First-principles data

pristine tetragonal SrTiO3(001) with TiO2 termination, etch step CH3Cl(g) → CH3 (on 1 O) + Cl (on 1 Ti) (CH3Cl breaking its C-Cl bond), 1.21 nm² supercell; r2SCAN+rVV10 (remark: not checked against measurements); energy barrier from the adsorbed state: 1.31 eV; transition-state energy vs. reactants at infinite separation: 0.65 eV; Eb,rev: 2.13 eV
pristine (001) facet of monoclinic-phase WO3, ordered monolayer of the amine C8H19N (R-NH2 → RNH2*, R = octyl), 1.84 molecules/nm², 1 per cell; optB88-vdW on rev-vdW-DF2 geometries (remark: this kind of calculation missed its lab check; such changes were mostly too negative); coating-induced vacuum level shift without band bending: -1.27 eV
a-SiCN:H (21 at.% H, Si46N32C26H28), reaction Si-H + NH3 → Si-NH2 + H2 of one molecule with one Si-H bond, one 1.49 Å bond chosen for a low-energy saddle point, first coordination shell 1 H + 3 C around the attacked Si and 1 Si around the leaving H; r2SCAN+rVV10 (remark: the glass is a bond-switching model; this glass's gap and easiest reactions may be those of defects); zero-point energy correction to the pre-reaction complex energy (relative to the free gas and the empty glass): 0.08 eV; zero-point energy correction to the energy of reaction (from the gas-phase molecule and the empty glass, with the by-product released as free gas): -0.18 eV
B2H6 adsorbed on bare MgO(100), coverage 0.71 per nm², reacted: 1 of its B on 2 Mg and 1 O, rearranged, and in the adsorbate 1 B-H bond opened; rev-vdW-DF2//r2SCAN+rVV10 (remark: not checked against measurements; other products may be lower); reactive chemisorption energy, gas-phase reference (negative = exothermic): -1.05 eV
WC (P-6m2), Ag migration by the interstitial mechanism; DFT (r2SCAN) (remark: not checked against measurements); Em in the (001) plane: 1.84 eV; upper-bound activation energy for migration in three dimensions: 3.77 eV; solution energy at the highest saddle point, relative to bulk Ag: 15.70 eV; energy of the true interstitial relative to the lowest-energy configuration, in which it occupies a host site: 0.10 eV; migration barrier for purely interstitial diffusion, without occupying a host lattice site: 3.88 eV
Pb2ZrTiO6 (R3m), P_Ti center; hybrid DFT (HSE06) (remark: the host's gap is unsure; this method missed its lab check); (+/-) CTL above the VBM: 2.73 eV; (+/-) CTL below the CBM: 1.20 eV
B-Ta2O5, Sn_Ta center; hybrid DFT (HSE06) (remark: the host's gap is unsure; not checked against measurements); (0/-) CTL above the VBM: 0.93 eV; (0/-) CTL below the CBM: 3.83 eV
O adsorbed on clean Al(100), coverage 12.6 nm⁻², reaction H2O(g) → O(surface) + H2(g), 1.27 nm² supercell; rev-vdW-DF2//r2SCAN+rVV10 (remark: r2SCAN+rVV10 missed its lab check; a rebuilt layer, which a real surface needn't reach); integral reaction energy at this coverage, averaged from zero coverage: -2.48 eV
clean Ru(0001) surface, reaction MeSH → SMe* + H* (by S-H scission; MeSH = methanethiol), surface cell area 1.01 nm²; RPBE//r2SCAN+rVV10 (remark: r2SCAN+rVV10 missed its lab check on barriers); reaction barrier from the adsorbed state: 0.19 eV; ETS − E(separated reactants): -0.52 eV
bare W(110) versus amorphous Si3N4 with 4.3 NH2 and 4.3 NH per nm², initial uptake of triethylaluminium after the inhibitor (dimethylamino)trimethylsilane (100 Pa; a full layer wherever it stays), precursor at 10 Pa; transition-state theory on rev-vdW-DF2//r2SCAN+rVV10 (no better than guessing on published processes) (remark: this method missed its lab check on sticking probabilities; first steps on ideal surfaces, not a film's selectivity; one patch of a glass that a learned potential made; the limits are for a further step that takes 1 s or no time; the slab has a lower form; this approach missed its lab check on selectivity; uptake on W(110) is rough); lower estimate of log10 of the relative uptake rate, W(110) vs. Si3N4, at T = 250 °C: -8.3; upper limit of log10(R_W(110)/R_Si3N4) for uptake at 250 °C: -7.3
pristine NiAl(110), Mo atom (bonded to 5 Cl, and to Ni of the surface) of intact adsorbed MoCl5, adsorbed at an areal density of 1.08/nm²; r2SCAN ΔSCF on r2SCAN+rVV10 geometries (remark: not checked against measurements; may be in another magnetic state; about the mean of a spin-split line; less sure for a transition metal in a compound); Mo 3d5/2 core-level shift vs. Mo bonded to 6 C in gaseous molybdenum hexacarbonyl (adsorbate-free surface work function added): -2.16 eV; initial-state part of the Mo 3d5/2 shift (relative to Mo bonded to 6 C in gaseous hexacarbonylmolybdenum, after adding the adsorbate-free surface's work function): 1.47 eV; final-state (screening) part of the Mo 3d5/2 shift (relative to Mo bonded to 6 C in gaseous hexacarbonylmolybdenum, after adding the adsorbate-free surface's work function): -3.63 eV
OH/H-terminated Ge(100)-(2×1) (one of each per dimer, all OH on the same side of the dimer row), band of the torsion of OH bonded to Ge (2 modes per cell), 1.3 nm² surface cell; rev-vdW-DF2; harmonic vibrational frequency (intensity-weighted average): 280 cm-1